Calculated properties

rutile germanium dioxide [P4_2/mnm], technetium replacing germanium, charge 0, spin 3/2, about D2h symmetry, nucleus: O with 2 Ge at 1.86 Å and 1 Tc at 1.98 Å, 1.98 Å from the atom with the most spin, mean of 2 alike / hybrid DFT (HSE06) / isotropic ¹⁷O hyperfine constant A_iso: 1.83 MHz / A_dip(¹⁷O) (A∥ = A_iso + 2A_dip): -2.47 MHz / nuclear quadrupole coupling constant of ¹⁷O: 7.18 MHz / quadrupole asymmetry parameter: 0.14 / Voronoi spin population of the atom: 0.072 electrons / site-projected net spin of s character (PAW sphere): -0.001 electrons
cubic yttrium oxide, calcium–hafnium complex (Ca_Y–Hf_Y), charge -1, spin 1/2, on the Y site with 6 O at a mean 2.28 Å and the Y site with 6 O at a mean 2.28 Å, about C1 symmetry, nucleus: O with 4 Y at 2.22 to 2.28 Å, 4.15 Å from the atom with the most spin / DD-PBE0 on HSE06 geometries / isotropic ¹⁷O hyperfine constant A_iso: -16.6 MHz / A_dip(¹⁷O) (A∥ = A_iso + 2A_dip): -3.64 MHz / nuclear quadrupole coupling constant of ¹⁷O: -0.89 MHz / Voronoi spin population of the atom: 0.068 electrons
baddeleyite (zirconia), molybdenum replacing zirconium, charge -1, spin 3/2, about C1 symmetry, nucleus: O with 3 Zr at 2.14 to 2.25 Å and 1 Mo at 2.16 Å, 2.16 Å from the atom with the most spin / PBEsol on HSE06 geometries / isotropic ¹⁷O hyperfine constant A_iso: 1.64 MHz / A_dip(¹⁷O) (A∥ = A_iso + 2A_dip): 1.12 MHz / nuclear quadrupole coupling constant of ¹⁷O: -1.66 MHz / Voronoi spin population of the atom: 0.065 electrons
alpha-alumina [R-3c], yttrium–zinc complex (Y_Al–Zn_Al), charge 0, spin 1/2, about C1 symmetry, nucleus: O with 2 Al at 1.83 to 1.90 Å, 1 Zn at 2.05 Å and 1 Y at 2.10 Å, 2.3 Å from the atom with the most spin / r2SCAN on HSE06 geometries (remark: in a test radical the isotropic part was over 25% off the all-electron value) / isotropic ¹⁷O hyperfine constant A_iso: -48.7 MHz / A_dip(¹⁷O) (A∥ = A_iso + 2A_dip): -31.0 MHz
ordered Hf0.5Zr0.5O2 [Pc], fluorine–gallium complex (F_O–Ga_Hf), polar orthorhombic phase, Hf and Zr in alternate (001) planes, charge -1, spin 1/2, on the O site with 2 Hf and 1 Zr at a mean 2.11 Å, about C1 symmetry, nucleus: O with 1 Ga at 1.98 Å, 2 Zr at 2.15 to 2.21 Å and 1 Hf at 2.21 Å, 1.98 Å from the atom with the most spin / PBEsol on HSE06 geometries (remark: this charge is never the stable one) / isotropic ¹⁷O hyperfine constant A_iso: -74.8 MHz / A_dip(¹⁷O) (A∥ = A_iso + 2A_dip): -7.24 MHz / nuclear quadrupole coupling constant of ¹⁷O: 1.38 MHz / Voronoi spin population of the atom: 0.058 electrons
monoclinic hafnium oxide, carbon–scandium complex (C_O–Sc_Hf), charge +2, spin 1/2, on the O site with 3 Hf at a mean 2.08 Å, about C1 symmetry, nucleus: O with 1 C at 1.42 Å and 3 Hf at 2.20 to 2.56 Å, 1.42 Å from the atom with the most spin / r2SCAN on HSE06 geometries (remark: in a test radical the isotropic part was over 25% off the all-electron value) / isotropic ¹⁷O hyperfine constant A_iso: -17.7 MHz / A_dip(¹⁷O) (A∥ = A_iso + 2A_dip): -13.0 MHz
β-gallium oxide [C2/m], sulfur–zinc complex (S_O–Zn_Ga), charge 0, spin 1/2, on the Ga site with 4 O at a mean 1.84 Å and the O site with 3 Ga at a mean 1.91 Å, about Cs symmetry, nucleus: O with 4 Ga at 1.88 to 2.10 Å, 2.96 Å from the atom with the most spin, mean of 2 alike / DD-PBE0 on HSE06 geometries (remark: this charge is never the stable one) / isotropic ¹⁷O hyperfine constant A_iso: -3.60 MHz / A_dip(¹⁷O) (A∥ = A_iso + 2A_dip): -3.43 MHz / nuclear quadrupole coupling constant of ¹⁷O: -2.65 MHz / Voronoi spin population of the atom: 0.019 electrons
rutile tin dioxide [P4_2/mnm], gallium–zinc complex (Ga_Sn–Zn_Sn), charge -2, spin 1/2, about Cs symmetry, nucleus: O with 1 Ga at 2.09 Å, 1 Sn at 2.14 Å and 1 Zn at 2.29 Å, with the most spin / r2SCAN on HSE06 geometries (remark: in a test radical the isotropic part was over 25% off the all-electron value) / isotropic ¹⁷O hyperfine constant A_iso: -103 MHz / A_dip(¹⁷O) (A∥ = A_iso + 2A_dip): -127 MHz